First-principles data

formula	symmetry	theory	remark	result
Cs3I9Y2	P63/mmc, no. 194	r2SCAN+rVV10	elastically unstable	elastic constant C11 24.4 GPa; elastic constant C12 8.9 GPa; elastic constant C13 5.8 GPa; elastic constant C33 22.5 GPa; elastic constant C44 -1.9 GPa
BiLa4PS2	P2/m, no. 10	r2SCAN+rVV10	-	elastic constant C44 59.0 GPa; elastic constant C55 57.9 GPa; elastic constant C66 44.0 GPa; elastic constant C15 -24.5 GPa; elastic constant C25 22.2 GPa; elastic constant C35 0.8 GPa
PdPt5Zn6	P2/m, no. 10	DFT-r2SCAN	-	elastic constant C44 71.6 GPa; elastic constant C55 55.7 GPa; elastic constant C66 76.2 GPa; elastic constant C15 -25.9 GPa; elastic constant C25 25.2 GPa; elastic constant C35 -15.0 GPa
IrLa3Si2	Pnma, no. 62	DFT-r2SCAN	-	elastic constant C44 37.1 GPa; elastic constant C55 30.4 GPa; elastic constant C66 31.4 GPa
CuGa3Hf2	Cm, no. 8	DFT-r2SCAN	-	elastic constant C11 238 GPa; elastic constant C12 116 GPa; elastic constant C13 46.0 GPa; elastic constant C22 199 GPa; elastic constant C23 115 GPa; elastic constant C33 230 GPa
AgAu2	Cmcm, no. 63	DFT-r2SCAN	-	elastic constant C44 37.1 GPa; elastic constant C55 35.4 GPa; elastic constant C66 37.5 GPa
C6H4Cu2N4S2	P21/c, no. 14	r2SCAN+rVV10	-	elastic constant C11 58.9 GPa; elastic constant C12 11.9 GPa; elastic constant C13 17.0 GPa; elastic constant C22 20.8 GPa; elastic constant C23 17.6 GPa; elastic constant C33 24.8 GPa
NiGa2TeO6	C2/c	r2SCAN+U	-	elastic constant C11 203 GPa; elastic constant C12 105 GPa; elastic constant C13 94.4 GPa; elastic constant C22 144 GPa; elastic constant C23 61.9 GPa; elastic constant C33 237 GPa
guanidinium tribromocadmate	C2/c, no. 15	r2SCAN+rVV10	-	elastic constant C46 -3.1 GPa
Ca2Mg3Rh2	C2/m, no. 12	DFT-r2SCAN	-	elastic constant C11 78.0 GPa; elastic constant C12 37.0 GPa; elastic constant C13 34.3 GPa; elastic constant C22 85.6 GPa; elastic constant C23 53.1 GPa; elastic constant C33 89.9 GPa
F6InSc	R-3, no. 148	DFT-r2SCAN	-	elastic constant C11 38.5 GPa; elastic constant C12 -21.2 GPa; elastic constant C13 14.3 GPa; elastic constant C33 64.8 GPa; elastic constant C44 38.0 GPa; elastic constant C14 -19.5 GPa
Ca3Cu2O5	Immm, no. 71	DFT-r2SCAN	-	elastic constant C11 195 GPa; elastic constant C12 37.0 GPa; elastic constant C13 43.6 GPa; elastic constant C22 298 GPa; elastic constant C23 137 GPa; elastic constant C33 293 GPa
CaY4Ag5	P4/mmm	DFT-r2SCAN	-	elastic constant C11 93.9 GPa; elastic constant C12 47.5 GPa; elastic constant C13 47.4 GPa; elastic constant C33 94.7 GPa; elastic constant C44 29.0 GPa; elastic constant C66 31.4 GPa
Pd4Zn3	R-3, no. 148	DFT-r2SCAN	elastically unstable	elastic constant C11 235 GPa; elastic constant C12 147 GPa; elastic constant C13 108 GPa; elastic constant C33 264 GPa; elastic constant C44 8.6 GPa; elastic constant C14 -28.5 GPa
Ba6SSe5	C2/m, no. 12	r2SCAN+rVV10	-	elastic constant C46 11.8 GPa
strontium stannate	Cmcm, no. 63	DFT-r2SCAN	-	elastic constant C44 85.6 GPa; elastic constant C55 60.6 GPa; elastic constant C66 70.0 GPa
CaLaMg4Ir2	Amm2	DFT-r2SCAN	-	elastic constant C11 91.8 GPa; elastic constant C12 53.1 GPa; elastic constant C13 35.8 GPa; elastic constant C22 98.5 GPa; elastic constant C23 46.2 GPa; elastic constant C33 92.5 GPa
BaCu3	Pmmn, no. 59	DFT-r2SCAN	-	elastic constant C44 16.5 GPa; elastic constant C55 2.7 GPa; elastic constant C66 33.5 GPa
As2La6SiTe3	C2/m, no. 12	r2SCAN+rVV10	-	elastic constant C46 -9.9 GPa
CsKS2SeSn	C2/m, no. 12	r2SCAN+rVV10	-	elastic constant C11 34.4 GPa; elastic constant C12 5.1 GPa; elastic constant C13 15.5 GPa; elastic constant C22 39.1 GPa; elastic constant C23 3.5 GPa; elastic constant C33 33.0 GPa
BaInO6SrW	C2/c, no. 15	r2SCAN+U	-	elastic constant C11 249 GPa; elastic constant C12 108 GPa; elastic constant C13 100 GPa; elastic constant C22 267 GPa; elastic constant C23 121 GPa; elastic constant C33 253 GPa
N2OZr2	P1, no. 1	DFT-r2SCAN	-	elastic constant C11 356 GPa; elastic constant C12 139 GPa; elastic constant C13 142 GPa; elastic constant C22 348 GPa; elastic constant C23 147 GPa; elastic constant C33 348 GPa
AsCaSe3	P1, no. 1	r2SCAN+rVV10	-	elastic constant C45 1.6 GPa; elastic constant C46 -3.0 GPa; elastic constant C56 -1.1 GPa
Au3Sb2	R-3m, no. 166	DFT-r2SCAN	-	elastic constant C11 133 GPa; elastic constant C12 70.6 GPa; elastic constant C13 91.2 GPa; elastic constant C33 107 GPa; elastic constant C44 50.2 GPa; elastic constant C14 -32.2 GPa